Relaxed structures from a DFT study of these cases:
- Mg on Ga's site with added H near the interface of amorphous SiO2 on amorphous InGaZnO4
- Mg on Ga's site near the interface of amorphous SiO2 on amorphous InGaZnO4

They can include metastable forms and reference structures, such as a clean host or a free molecule. Learned potentials proposed many of the starting structures, and made any amorphous part.

A periodic cell (Ga19HIn20MgO150Si35Zn20, charge +2), relaxed in r2SCAN:
246
Lattice="11 0 0 0 11 0 0 0 26.3236" pbc="T T T"
O 6.883 4.537 0.018
Si 9.316 10.087 0.104
O 7.624 9.956 0.165
O 4.721 10.271 0.152
O 6.713 1.885 0.409
O 9.738 0.553 0.51
O 1.558 7.466 0.523
Zn 8.82 2.158 0.628
O 4.641 3.749 0.59
Zn 0.448 5.789 0.574
Ga 6.289 0.146 0.731
O 2.167 2.485 0.747
O 2.059 10.389 0.833
In 5.405 5.799 0.913
O 9.536 6.02 1.002
O 6.598 7.506 1.184
O 10.005 9.039 1.171
In 8.605 7.585 1.864
Ga 0.958 8.751 1.86
Zn 3.034 3.865 1.964
In 1.933 0.998 2.214
O 9.07 3.216 2.219
O 1.097 4.728 2.177
O 6.116 10.787 2.512
O 4.345 5.408 2.69
Zn 4.683 9.367 2.651
O 2.806 8.454 2.813
Ga 10.732 3.611 2.856
O 0.05 7.498 3.074
O 6.053 2.841 3.179
O 0.788 10.235 3.175
O 0.491 2.019 3.345
O 3.565 10.932 3.323
O 3.192 2.544 3.462
Zn 7.906 2.482 3.534
Zn 3.74 6.995 3.74
O 8.2 8.537 3.675
Ga 5.597 4.514 3.779
Zn 0.884 5.916 3.844
O 7.058 5.636 3.935
Zn 7.466 10.284 3.862
In 5.085 1.201 4.012
Ga 2.328 9.806 4.126
O 8.611 0.813 4.277
O 5.204 8.232 4.286
O 10.42 4.546 4.484
In 10.714 0.596 4.667
In 10.02 8.177 4.752
O 2.473 6.158 4.938
Zn 6.889 7.404 4.892
Ga 2.631 2.225 5.193
O 6.242 10.883 5.3
O 1.809 0.584 5.432
In 8.449 4.933 5.374
O 4.827 4.578 5.454
O 7.371 3.117 5.567
O 2.716 9.024 5.712
O 10.533 9.847 5.776
O 4.33 1.885 5.948
O 8.647 6.964 5.86
Zn 5.092 9.312 5.983
O 0.237 7.024 6.095
O 10.186 1.873 6.319
O 1.948 3.571 6.312
Zn 10.957 3.678 6.257
Ga 3.23 5.004 6.292
In 7.98 1.198 6.384
Ga 1.95 7.522 6.463
Ga 5.714 3.501 6.729
O 6.265 7.922 6.977
O 9.54 4.746 7.241
In 2.119 10.518 7.255
O 3.049 6.414 7.449
Ga 10.04 6.607 7.47
O 6.233 1.836 7.636
O 6.698 4.883 7.629
O 4.324 10.159 7.579
O 8.201 10.514 7.612
Ga 4.612 0.976 7.699
Zn 10.098 9.818 7.655
O 4.105 3.956 7.917
Ga 7.559 8.811 7.939
O 1.573 8.678 8.168
O 2.862 1.294 8.312
Zn 10.482 1.712 8.306
O 9.27 8.1 8.314
O 0.4 0.034 8.426
Zn 5.637 6.575 8.368
O 8.603 2.18 8.47
Ga 2.508 3.095 8.474
Ga 8.066 4.004 8.573
O 0.675 3.261 8.822
O 0.349 6.191 8.803
Ga 6.968 1.417 9.439
In 2.239 7.041 9.377
O 4.336 7.661 9.475
O 5.182 0.679 9.713
Ga 10.798 4.674 9.67
O 6.903 9.013 9.672
Zn 5.012 4.142 9.849
In 4.829 9.601 9.793
O 6.76 3.232 9.927
O 8.987 4.908 9.879
Zn 0.996 9.734 9.955
H 9.52 7.387 10.211
O 3.301 3.146 10.28
O 6.023 5.875 10.341
O 3.207 5.744 10.682
O 2.894 10.181 10.726
O 10.367 10.457 10.73
In 3.231 1.19 10.909
In 8.463 9.618 10.913
O 7.77 0.706 10.998
Mg 7.844 5.904 11.114
O 9.215 7.459 11.139
O 1.367 8.141 11.105
Ga 4.664 6.719 11.304
O 9.806 2.63 11.388
O 0.502 5.015 11.361
Zn 2.33 4.269 11.526
Ga 10.623 1.01 11.727
In 7.776 2.83 11.813
O 1.327 1.697 11.882
O 4.771 8.494 12.044
O 5.728 2.504 12.326
In 0.213 6.944 12.365
O 7.548 4.743 12.63
Zn 10.542 3.933 12.652
In 2.706 9.014 12.723
O 7.604 9.359 12.817
O 3.612 1.104 13.021
O 4.522 5.741 13.083
O 9.914 0.115 13.251
Zn 7.895 0.271 13.383
O 2.16 6.928 13.419
Si 5.117 1.514 13.492
O 2.394 4.21 13.465
Ga 5.736 9.187 13.55
O 5.947 0.111 13.581
O 10.146 5.616 13.636
O 10.357 8.468 13.578
O 1.338 10.245 13.731
In 1.897 2.061 13.932
O 8.194 2.112 13.933
In 5.95 4.286 13.885
Si 3.073 5.657 13.911
Zn 8.535 8.162 14.049
O 10.826 2.714 14.113
Si 10.794 9.972 14.051
O 4.043 9.255 14.498
O 6.631 7.89 14.609
O 5.121 2.551 14.719
Si 9.415 2.557 14.929
Si 9.708 5.472 15.197
O 9.017 4.042 15.466
O 3.376 5.671 15.496
O 8.61 6.674 15.501
O 6.285 5.335 15.558
O 10.191 10.04 15.569
Si 6.94 6.743 15.749
O 2.185 2.034 15.894
O 10.994 5.657 16.13
Si 4.024 9.713 16.082
O 9.654 1.553 16.161
O 5.329 10.651 16.248
O 2.702 10.525 16.517
Si 9.427 0.019 16.623
O 7.833 10.746 16.555
O 4.396 3.764 17.036
Si 3.538 5.116 17.02
Si 2.465 1.036 17.111
O 4.227 8.468 17.073
O 6.622 7.335 17.202
Si 6.441 0.202 17.273
O 6.287 1.81 17.395
O 2.04 4.881 17.606
Si 0.537 5.476 17.64
Si 4.946 2.561 17.945
Si 5.183 7.5 17.948
O 3.769 1.448 17.993
O 4.343 6.127 18.004
O 1.222 1.066 18.132
O 9.973 10.751 18.104
O 0.554 6.966 18.277
O 10.538 4.52 18.487
O 6.317 10.554 18.75
Si 10.917 0.729 18.997
O 10.02 2.046 19.29
O 5.329 3.128 19.414
O 5.615 8.1 19.391
O 2.554 8.084 19.646
Si 1.101 7.364 19.736
Si 10.302 3.556 19.77
Si 5.757 9.633 19.95
O 0.347 0.018 20.367
O 3.093 4.039 20.419
O 4.239 9.982 20.407
O 0.094 8.391 20.476
O 1.261 6.013 20.599
O 0.63 3.486 20.678
Si 4.672 3.878 20.671
O 9.089 4.109 20.717
O 5.24 5.385 20.877
Si 3.26 8.806 20.925
Si 1.736 4.56 21.098
Si 0.548 9.723 21.297
O 6.65 9.793 21.28
O 4.004 7.654 21.804
O 2.086 9.521 21.773
O 4.926 3.032 22.024
Si 4.986 6.407 22.104
Si 8.796 3.954 22.3
O 6.451 6.964 22.469
O 7.508 3.027 22.552
O 10.698 9.912 22.634
O 1.906 4.672 22.697
Si 6.652 10.372 22.812
O 5.99 0.845 22.891
O 8.87 8.045 22.886
Si 6.063 2.441 23.001
O 10.132 3.401 23.026
O 8.519 5.398 23.067
O 8.221 10.598 23.181
Si 7.832 6.878 23.254
O 4.359 5.54 23.354
Si 9.376 9.506 23.415
Si 2.906 5.025 23.899
O 5.954 9.382 23.864
O 5.746 2.902 24.53
Si 10.559 3.405 24.591
O 2.334 6.31 24.73
O 0.726 2.319 24.848
O 2.957 3.668 24.806
O 7.562 6.926 24.87
O 9.734 9.478 24.988
O 2.83 9.062 25.09
O 2.981 0.888 25.166
O 10.888 4.902 25.186
Si 2.24 2.341 25.447
O 9.128 3.142 25.355
In 8.702 5.251 25.623
In 6.15 8.445 25.634
Si 2.746 7.542 25.697
Si 3.134 10.439 25.925
Si 5.939 3.206 26.099
O 4.301 7.248 26.168

A periodic cell (Ga19HIn20MgO150Si35Zn20), relaxed in r2SCAN:
246
Lattice="11 0 0 0 11 0 0 0 26.3236" pbc="T T T"
O 6.883 4.544 0.017
Si 9.322 10.077 0.103
O 4.754 10.297 0.084
O 7.627 9.963 0.164
O 9.758 0.554 0.42
O 6.719 1.889 0.396
O 1.558 7.478 0.524
Zn 8.839 2.15 0.624
O 4.64 3.755 0.575
Zn 0.456 5.787 0.599
Ga 6.295 0.154 0.738
O 2.172 2.501 0.739
O 2.103 10.426 0.823
In 5.412 5.802 0.936
O 9.55 6.031 0.999
O 6.641 7.483 1.169
O 10.005 9.047 1.186
In 8.64 7.578 1.908
Ga 0.957 8.729 1.907
Zn 3.02 3.878 1.988
In 1.94 1.007 2.219
O 9.062 3.219 2.202
O 1.088 4.73 2.192
O 6.112 10.771 2.504
O 4.34 5.398 2.691
Zn 4.68 9.363 2.713
O 2.768 8.454 2.829
Ga 10.713 3.607 2.863
O 0.008 7.478 3.082
O 6.042 2.828 3.158
O 0.786 10.242 3.156
O 0.476 2.011 3.329
O 3.567 10.93 3.322
O 3.179 2.538 3.457
Zn 7.906 2.471 3.526
O 8.194 8.522 3.7
Ga 5.597 4.494 3.786
Zn 3.716 6.99 3.753
O 7.056 5.616 3.936
Zn 0.845 5.905 3.909
Zn 7.454 10.272 3.885
In 5.092 1.193 4.025
Ga 2.311 9.836 4.151
O 8.613 0.794 4.259
O 5.189 8.207 4.271
O 10.392 4.535 4.487
In 10.701 0.593 4.671
In 10.006 8.163 4.79
O 2.472 6.131 4.936
Zn 6.872 7.383 4.902
Ga 2.629 2.22 5.197
O 6.208 10.864 5.298
O 1.821 0.567 5.405
In 8.416 4.916 5.414
O 7.354 3.089 5.549
O 4.821 4.563 5.453
O 2.739 9.011 5.704
O 10.632 9.818 5.77
O 4.331 1.891 5.941
O 8.651 6.945 5.886
Zn 5.074 9.299 5.988
O 0.256 6.979 6.083
O 10.182 1.858 6.31
O 1.935 3.568 6.293
Zn 10.945 3.649 6.264
Ga 3.226 4.991 6.299
In 7.993 1.194 6.39
Ga 1.956 7.529 6.494
Ga 5.703 3.479 6.733
O 6.247 7.906 6.967
O 9.543 4.718 7.248
In 2.097 10.503 7.257
O 3.091 6.412 7.447
Ga 10.053 6.577 7.468
O 8.249 10.44 7.487
O 6.225 1.813 7.638
O 6.714 4.862 7.591
O 4.303 10.154 7.594
Ga 4.596 0.969 7.7
Zn 10.135 9.778 7.656
O 4.093 3.941 7.919
Ga 7.571 8.779 7.904
O 1.572 8.63 8.126
O 2.844 1.293 8.264
Zn 10.478 1.678 8.321
O 9.276 8.065 8.319
O 0.41 0.003 8.426
Zn 5.602 6.586 8.354
O 8.58 2.145 8.475
Ga 2.499 3.075 8.498
Ga 8.055 3.979 8.579
O 0.665 3.243 8.824
O 0.369 6.155 8.79
In 2.241 7.033 9.389
Ga 6.935 1.434 9.47
O 4.315 7.688 9.493
O 6.904 9.056 9.623
O 5.151 0.697 9.718
Ga 10.797 4.655 9.679
In 4.822 9.62 9.778
O 6.734 3.259 9.912
Zn 4.977 4.167 9.871
O 8.985 4.902 9.871
Zn 1.005 9.772 9.999
H 9.506 7.392 10.201
O 3.279 3.122 10.287
O 6.035 5.908 10.312
O 3.253 5.704 10.656
O 2.901 10.198 10.76
O 10.353 10.465 10.766
In 8.455 9.639 10.884
O 7.736 0.705 11.012
In 3.255 1.199 10.988
Mg 7.84 5.896 11.108
O 9.21 7.455 11.132
O 1.381 8.127 11.104
Ga 4.67 6.736 11.285
O 9.774 2.636 11.394
O 0.508 5.023 11.36
Zn 2.331 4.272 11.54
Ga 10.599 1.023 11.741
In 7.739 2.841 11.813
O 1.315 1.695 11.916
O 4.769 8.497 12.053
O 5.688 2.494 12.293
In 0.201 6.95 12.351
Zn 10.527 3.934 12.644
O 7.522 4.755 12.632
In 2.703 9.005 12.719
O 7.585 9.347 12.777
O 3.604 1.126 13.092
O 4.523 5.758 13.089
O 9.916 0.136 13.292
Zn 7.881 0.293 13.295
O 2.152 6.931 13.428
Si 5.13 1.553 13.516
O 2.405 4.217 13.482
Ga 5.742 9.212 13.536
O 5.945 0.127 13.581
O 10.129 5.63 13.632
O 10.351 8.473 13.583
O 1.342 10.224 13.745
O 8.191 2.124 13.929
In 5.94 4.275 13.901
Si 3.078 5.669 13.909
In 1.883 2.081 13.963
Zn 8.522 8.167 14.007
O 10.826 2.743 14.136
Si 10.794 9.976 14.056
O 4.046 9.26 14.501
O 6.634 7.939 14.639
O 5.162 2.547 14.765
Si 9.406 2.565 14.922
Si 9.694 5.479 15.186
O 9.008 4.05 15.478
O 3.367 5.691 15.504
O 8.606 6.684 15.506
O 6.263 5.374 15.557
O 10.218 10.04 15.591
Si 6.94 6.769 15.747
O 2.114 2.04 15.937
O 10.985 5.665 16.124
Si 4.031 9.726 16.074
O 9.642 1.563 16.165
O 5.334 10.662 16.255
O 2.71 10.532 16.523
Si 9.435 0.026 16.616
O 7.844 10.74 16.573
Si 3.542 5.135 17.019
Si 2.463 1.041 17.12
O 4.389 3.781 17.053
O 4.236 8.486 17.078
O 6.635 7.347 17.217
Si 6.451 0.212 17.268
O 6.305 1.819 17.406
O 2.041 4.906 17.616
Si 0.535 5.489 17.625
Si 4.952 2.566 17.93
Si 5.191 7.513 17.943
O 3.782 1.452 17.988
O 4.343 6.146 18.01
O 9.978 10.761 18.105
O 1.264 1.024 18.203
O 0.545 6.98 18.27
O 10.542 4.537 18.488
O 6.324 10.566 18.752
Si 10.92 0.722 19.009
O 10.037 2.054 19.284
O 5.337 3.125 19.409
O 5.613 8.11 19.396
O 2.554 8.112 19.626
Si 1.111 7.373 19.719
Si 10.31 3.564 19.761
Si 5.766 9.644 19.945
O 0.285 0.015 20.406
O 3.097 4.011 20.434
O 4.25 9.997 20.412
O 0.102 8.383 20.482
O 1.3 6.021 20.575
O 0.631 3.505 20.68
Si 4.681 3.866 20.666
O 9.091 4.103 20.707
O 5.232 5.381 20.866
Si 3.265 8.819 20.91
Si 1.748 4.568 21.095
Si 0.544 9.716 21.31
O 6.663 9.803 21.273
O 3.997 7.655 21.785
O 2.093 9.537 21.758
O 4.951 3.022 22.019
Si 4.983 6.409 22.088
Si 8.805 3.951 22.293
O 6.449 6.962 22.441
O 7.529 3.005 22.544
O 1.905 4.705 22.693
O 10.727 9.864 22.671
Si 6.678 10.364 22.812
O 6.01 0.835 22.908
O 8.862 8.033 22.858
Si 6.082 2.435 23.006
O 10.146 3.417 23.02
O 8.509 5.395 23.035
Si 7.823 6.869 23.239
O 8.252 10.591 23.163
O 4.359 5.547 23.34
Si 9.38 9.475 23.423
Si 2.906 5.047 23.9
O 5.999 9.354 23.852
O 5.76 2.914 24.523
Si 10.563 3.427 24.593
O 2.352 6.339 24.726
O 0.732 2.34 24.837
O 2.958 3.686 24.793
O 7.556 6.913 24.849
O 9.707 9.41 24.996
O 2.99 0.912 25.138
O 2.84 9.078 25.087
O 10.902 4.92 25.184
O 9.128 3.161 25.344
Si 2.244 2.358 25.444
In 8.704 5.26 25.645
Si 2.754 7.564 25.711
In 6.169 8.453 25.653
Si 3.156 10.466 25.911
Si 5.944 3.213 26.101
O 4.307 7.264 26.187

A periodic cell (Ga19HIn20MgO150Si35Zn20), relaxed in r2SCAN:
246
Lattice="11 0 0 0 11 0 0 0 26.3236" pbc="T T T"
Si 9.335 10.046 0.109
O 4.776 10.285 0.059
O 7.641 9.941 0.153
O 9.778 0.523 0.417
O 6.751 1.874 0.357
O 4.664 3.731 0.547
O 1.561 7.466 0.506
Zn 8.875 2.129 0.608
Zn 0.465 5.763 0.627
Ga 6.318 0.148 0.71
O 2.19 2.506 0.732
O 2.127 10.432 0.806
In 5.41 5.78 0.889
O 9.553 6.008 0.987
O 6.622 7.471 1.17
O 10.003 9.017 1.2
In 8.626 7.54 1.894
Ga 0.969 8.685 1.91
Zn 3.025 3.868 1.996
In 1.965 0.996 2.204
O 9.092 3.193 2.185
O 1.098 4.717 2.226
O 6.143 10.747 2.471
O 4.36 5.373 2.662
Zn 4.721 9.325 2.674
O 2.806 8.421 2.793
Ga 10.725 3.583 2.885
O 6.073 2.796 3.095
O 0.047 7.437 3.08
O 0.82 10.203 3.146
O 0.502 1.984 3.324
O 3.606 10.905 3.277
Zn 7.946 2.426 3.505
O 3.201 2.514 3.452
Ga 5.635 4.461 3.73
Zn 3.748 6.964 3.729
O 8.216 8.471 3.697
Zn 7.484 10.227 3.833
O 7.091 5.573 3.947
In 5.128 1.169 3.977
Zn 0.844 5.87 3.978
Ga 2.364 9.807 4.115
O 8.671 0.719 4.21
O 5.228 8.177 4.239
O 10.382 4.487 4.52
In 10.748 0.546 4.655
In 10.037 8.144 4.77
Zn 6.896 7.342 4.89
O 2.532 6.1 4.953
Ga 2.669 2.192 5.199
O 6.244 10.829 5.252
O 1.867 0.531 5.384
O 4.869 4.501 5.404
O 7.41 2.952 5.453
In 8.362 4.851 5.506
O 2.813 8.973 5.652
O 10.66 9.783 5.784
O 4.391 1.865 5.909
O 8.695 6.895 5.875
O 0.311 6.913 6.018
Zn 5.09 9.295 5.953
Zn 10.97 3.608 6.25
In 8.026 1.078 6.33
O 10.231 1.806 6.302
O 1.981 3.559 6.294
Ga 3.317 4.957 6.3
Ga 2.033 7.474 6.438
Ga 5.743 3.357 6.64
O 6.237 7.886 6.958
In 2.114 10.447 7.233
O 9.606 4.691 7.328
O 6.87 4.691 7.403
O 3.284 6.426 7.435
Ga 10.058 6.593 7.396
O 8.27 10.378 7.486
O 6.275 1.718 7.585
O 4.313 10.113 7.586
Ga 4.606 0.924 7.692
Zn 10.164 9.695 7.684
O 4.155 3.888 7.879
Ga 7.559 8.734 7.943
O 1.548 8.559 7.966
O 2.835 1.279 8.149
Zn 10.525 1.599 8.291
Zn 5.203 6.813 8.255
O 9.261 8.017 8.303
O 8.637 2.07 8.459
Ga 2.533 3.037 8.463
Ga 8.093 3.859 8.495
O 0.444 10.927 8.468
O 0.408 6.174 8.699
O 0.695 3.2 8.811
Ga 6.958 1.398 9.392
In 2.131 7.181 9.426
Ga 10.936 4.692 9.577
O 4.163 7.835 9.57
O 6.868 9.056 9.644
O 5.109 0.75 9.657
Zn 5.012 4.168 9.761
O 6.753 3.236 9.875
In 4.822 9.705 9.885
O 9.065 4.604 9.991
O 5.907 5.94 10.193
Zn 0.982 10.006 10.175
O 3.263 3.178 10.256
H 9.206 3.737 10.593
O 3.101 5.807 10.652
O 10.252 10.577 10.82
O 7.648 0.673 10.938
O 2.883 10.335 10.861
In 8.404 9.597 10.971
In 3.368 1.322 11.138
Mg 7.722 5.865 11.085
O 1.26 8.255 11.105
O 0.424 5.052 11.332
Ga 4.575 6.763 11.257
O 9.546 2.704 11.508
Zn 2.272 4.313 11.517
O 8.892 7.407 11.576
Ga 10.485 1.098 11.843
O 1.21 1.806 11.942
In 7.44 2.61 11.926
O 5.355 2.211 12.139
O 4.71 8.536 12.057
In 0.013 7.035 12.283
O 7.298 4.613 12.534
Zn 10.474 3.997 12.682
In 2.63 9.038 12.768
O 7.495 9.514 12.866
O 4.42 5.788 13.054
O 3.429 1.057 13.296
O 9.84 0.171 13.389
O 2.045 6.965 13.398
O 2.303 4.25 13.466
Zn 8.42 7.88 13.493
Si 4.973 1.514 13.58
Ga 5.687 9.206 13.557
O 10.061 5.652 13.654
O 10.287 8.493 13.671
O 5.832 0.141 13.765
Zn 7.826 0.213 13.76
O 1.264 10.258 13.753
Si 2.968 5.709 13.879
In 1.744 2.118 14.017
O 8.065 2.121 14.044
In 5.845 4.43 13.979
O 10.702 2.763 14.147
Si 10.729 9.983 14.12
O 6.58 7.735 14.375
O 3.997 9.211 14.546
O 5.134 2.653 14.682
Si 9.31 2.616 14.985
Si 9.652 5.538 15.22
O 8.946 4.111 15.512
O 3.341 5.705 15.463
O 8.586 6.74 15.533
O 6.277 5.397 15.671
Si 6.935 6.829 15.688
O 10.272 10.125 15.685
O 2.002 2.132 15.996
O 10.97 5.688 16.13
Si 3.938 9.732 16.1
O 9.585 1.63 16.235
O 5.282 10.596 16.325
O 2.644 10.613 16.468
O 7.806 10.79 16.478
Si 9.405 0.075 16.654
O 4.346 3.783 17.01
Si 3.535 5.16 16.984
O 6.521 7.595 17.042
Si 2.378 1.087 17.133
O 4.039 8.516 17.151
Si 6.426 0.207 17.259
O 6.232 1.811 17.359
O 2.045 4.962 17.613
Si 0.531 5.524 17.627
Si 4.899 2.577 17.908
O 4.392 6.152 17.946
Si 5.133 7.58 17.887
O 3.707 1.486 17.997
O 1.188 0.989 18.222
O 9.845 10.809 18.176
O 0.54 7.011 18.282
O 10.547 4.562 18.489
O 6.391 10.587 18.757
Si 10.847 0.74 19.053
O 9.999 2.094 19.319
O 5.626 8.124 19.342
O 5.326 3.149 19.369
O 2.574 8.116 19.634
Si 1.126 7.388 19.727
Si 10.308 3.603 19.77
Si 5.804 9.643 19.925
O 0.222 0.036 20.449
O 3.104 4.012 20.428
O 4.288 10.009 20.388
O 0.127 8.401 20.496
Si 4.691 3.88 20.644
O 1.314 6.031 20.573
O 0.64 3.516 20.669
O 9.11 4.169 20.726
O 5.227 5.4 20.842
Si 3.292 8.846 20.9
Si 1.757 4.575 21.088
Si 0.558 9.734 21.326
O 6.697 9.772 21.259
O 2.124 9.592 21.729
O 4.028 7.685 21.781
O 4.991 3.025 21.983
Si 4.993 6.42 22.075
Si 8.83 3.961 22.306
O 6.47 6.943 22.432
O 7.562 3 22.53
O 1.911 4.701 22.685
O 10.774 9.833 22.71
Si 6.713 10.351 22.792
O 6.048 0.827 22.862
O 8.884 8.016 22.857
Si 6.111 2.426 22.975
O 10.177 3.424 23.016
O 8.52 5.386 23.087
O 8.287 10.574 23.151
O 4.365 5.552 23.32
Si 7.832 6.869 23.251
Si 9.408 9.453 23.431
O 6.025 9.352 23.836
Si 2.914 5.053 23.887
O 5.776 2.896 24.491
Si 10.594 3.416 24.59
O 2.354 6.35 24.697
O 0.763 2.326 24.825
O 2.975 3.696 24.785
O 7.56 6.923 24.858
O 9.718 9.374 25.006
O 3.026 0.92 25.128
O 2.848 9.08 25.073
O 10.933 4.902 25.196
O 9.156 3.141 25.329
Si 2.272 2.362 25.437
In 8.727 5.245 25.62
In 6.169 8.452 25.644
Si 2.754 7.565 25.692
Si 3.176 10.468 25.895
Si 5.968 3.196 26.069
O 4.309 7.257 26.162
O 6.899 4.535 26.3

A periodic cell (Ga19HIn20MgO150Si35Zn20), relaxed in r2SCAN:
246
Lattice="11 0 0 0 11 0 0 0 26.3236" pbc="T T T"
Si 9.337 10.057 0.108
O 4.778 10.289 0.055
O 7.643 9.951 0.169
O 9.784 0.533 0.42
O 6.744 1.876 0.377
O 1.562 7.471 0.52
Zn 8.863 2.131 0.608
O 4.659 3.737 0.556
Zn 0.467 5.768 0.613
Ga 6.309 0.148 0.729
O 2.184 2.508 0.735
O 2.134 10.439 0.819
In 5.412 5.784 0.908
O 9.558 6.01 0.992
O 6.645 7.461 1.162
O 10.013 9.024 1.191
In 8.643 7.549 1.904
Ga 0.948 8.694 1.922
Zn 3.008 3.876 1.997
In 1.941 1.003 2.212
O 9.068 3.188 2.191
O 1.084 4.721 2.216
O 6.106 10.754 2.489
O 4.333 5.383 2.669
Zn 4.677 9.348 2.705
O 2.763 8.435 2.826
Ga 10.703 3.594 2.878
O 6.037 2.801 3.114
O 0.005 7.453 3.094
O 0.792 10.226 3.15
O 0.488 2.002 3.342
O 3.567 10.919 3.318
Zn 7.911 2.445 3.516
O 3.179 2.531 3.468
Ga 5.595 4.465 3.748
Zn 3.711 6.968 3.741
O 8.191 8.493 3.692
O 7.049 5.58 3.949
Zn 7.449 10.244 3.858
In 5.093 1.184 4.013
Zn 0.812 5.88 3.963
Ga 2.316 9.822 4.147
O 8.626 0.744 4.234
O 5.185 8.188 4.255
O 10.357 4.51 4.497
In 10.705 0.561 4.66
In 9.993 8.139 4.799
Zn 6.865 7.362 4.878
O 2.482 6.11 4.958
Ga 2.622 2.204 5.203
O 6.202 10.843 5.275
O 1.823 0.547 5.417
O 4.819 4.501 5.417
O 7.352 2.981 5.48
In 8.326 4.879 5.507
O 2.763 8.993 5.691
O 10.636 9.792 5.777
O 8.634 6.925 5.888
O 4.326 1.867 5.951
Zn 5.057 9.31 5.976
O 0.271 6.942 6.062
Zn 10.925 3.62 6.235
O 10.192 1.813 6.312
O 1.938 3.556 6.327
Ga 3.264 4.968 6.299
In 7.997 1.127 6.367
Ga 1.986 7.496 6.473
Ga 5.709 3.393 6.677
O 6.198 7.901 6.96
O 9.576 4.694 7.253
In 2.073 10.467 7.262
O 6.8 4.735 7.45
O 3.245 6.437 7.433
Ga 10.054 6.563 7.461
O 8.219 10.391 7.488
O 6.215 1.746 7.627
O 4.275 10.142 7.611
Ga 4.556 0.953 7.725
Zn 10.108 9.727 7.659
O 4.102 3.914 7.899
Ga 7.544 8.724 7.925
O 1.535 8.575 8.053
Zn 5.229 6.75 8.242
O 2.797 1.287 8.28
Zn 10.472 1.641 8.322
O 9.252 8.029 8.307
O 8.578 2.121 8.457
Ga 2.464 3.084 8.462
O 0.385 10.947 8.458
Ga 8.067 3.942 8.559
O 0.417 6.085 8.717
O 0.638 3.2 8.866
Ga 6.918 1.427 9.419
In 2.144 7.079 9.416
O 4.179 7.789 9.551
O 6.86 9.017 9.642
O 5.086 0.741 9.734
Ga 10.775 4.651 9.659
Zn 4.969 4.179 9.796
O 8.966 4.903 9.848
O 6.724 3.259 9.918
In 4.808 9.675 9.852
Zn 0.929 9.814 10.059
O 5.936 5.932 10.222
O 3.245 3.158 10.265
O 3.184 5.75 10.638
O 2.824 10.206 10.778
O 10.281 10.47 10.835
O 7.678 0.7 10.94
In 3.116 1.22 10.919
Mg 7.795 6.043 10.898
In 8.399 9.6 10.934
O 1.271 8.147 11.107
O 0.457 5.054 11.348
Ga 4.611 6.766 11.252
O 9.731 2.631 11.473
Zn 2.303 4.311 11.516
O 8.932 7.479 11.611
Ga 10.524 0.999 11.831
In 7.71 2.738 11.801
O 1.234 1.715 11.944
O 4.728 8.527 12.047
In 0.002 6.992 12.295
O 5.71 2.635 12.422
O 7.484 4.835 12.566
Zn 10.658 3.884 12.658
In 2.635 8.984 12.728
O 7.51 9.541 12.841
O 3.571 1.181 12.998
H 8.273 5.055 13.101
O 4.451 5.754 13.059
O 9.881 0.127 13.406
O 2.072 6.934 13.415
Si 5.055 1.591 13.537
O 2.329 4.224 13.464
Zn 8.462 7.969 13.525
Ga 5.719 9.239 13.53
Zn 7.859 0.302 13.616
O 9.996 5.556 13.629
O 5.878 0.2 13.655
O 10.359 8.453 13.726
O 1.322 10.253 13.75
In 5.757 4.277 13.945
Si 2.998 5.681 13.887
In 1.87 2.044 13.984
O 8.175 2.194 13.994
Si 10.789 9.958 14.145
O 10.823 2.742 14.188
O 6.626 7.779 14.391
O 4.039 9.256 14.503
O 4.952 2.558 14.804
Si 9.413 2.602 14.991
Si 9.694 5.511 15.235
O 6.359 5.332 15.523
O 3.377 5.665 15.47
O 8.622 6.711 15.523
O 9.033 4.077 15.568
Si 6.966 6.782 15.639
O 10.347 10.102 15.711
O 2.059 2.083 15.965
O 0.031 5.705 16.101
Si 4.005 9.733 16.073
O 9.635 1.596 16.23
O 5.349 10.602 16.281
O 2.702 10.584 16.473
O 7.86 10.765 16.505
Si 9.456 0.048 16.665
Si 3.549 5.14 17.003
O 6.557 7.459 17.04
Si 2.432 1.062 17.125
O 4.398 3.791 17.058
O 4.124 8.501 17.098
Si 6.473 0.203 17.252
O 6.285 1.807 17.368
O 2.055 4.929 17.613
Si 0.554 5.523 17.616
Si 4.946 2.56 17.922
Si 5.171 7.549 17.877
O 3.756 1.466 17.989
O 4.376 6.154 17.965
O 1.237 0.985 18.21
O 9.9 10.796 18.189
O 0.57 7.011 18.264
O 10.552 4.575 18.474
O 6.403 10.58 18.747
Si 10.899 0.741 19.05
O 10.046 2.097 19.298
O 5.663 8.117 19.321
O 5.353 3.11 19.398
O 2.593 8.13 19.61
Si 1.148 7.399 19.71
Si 10.324 3.609 19.756
Si 5.825 9.634 19.915
O 3.121 4.015 20.424
O 4.309 9.998 20.377
O 0.275 0.052 20.454
O 0.146 8.414 20.474
O 1.343 6.047 20.563
O 0.652 3.541 20.661
Si 4.705 3.861 20.656
O 9.114 4.152 20.711
O 5.255 5.377 20.853
Si 3.311 8.838 20.889
Si 1.777 4.59 21.083
Si 0.584 9.736 21.322
O 6.71 9.768 21.254
O 2.147 9.575 21.731
O 4.042 7.667 21.759
O 4.978 3.015 22.005
Si 5.01 6.41 22.074
Si 8.831 3.959 22.294
O 6.481 6.949 22.427
O 7.556 3.007 22.525
O 1.926 4.717 22.681
O 10.79 9.829 22.702
Si 6.728 10.349 22.788
O 6.059 0.822 22.865
O 8.897 8.019 22.854
Si 6.113 2.422 22.985
O 10.174 3.417 23.011
O 8.53 5.389 23.063
O 8.304 10.581 23.131
Si 7.846 6.87 23.243
O 4.377 5.557 23.327
Si 9.42 9.459 23.423
O 6.052 9.347 23.837
Si 2.923 5.058 23.892
O 5.783 2.889 24.503
Si 10.588 3.419 24.586
O 2.364 6.35 24.711
O 0.759 2.333 24.826
O 2.975 3.697 24.785
O 7.571 6.919 24.85
O 9.716 9.39 25.001
O 3.021 0.923 25.132
O 2.845 9.083 25.083
O 10.926 4.909 25.185
O 9.152 3.146 25.33
Si 2.268 2.365 25.439
In 8.722 5.248 25.629
In 6.182 8.451 25.65
Si 2.758 7.569 25.707
Si 3.176 10.472 25.902
Si 5.964 3.197 26.081
O 4.312 7.266 26.181
O 6.896 4.535 26.31
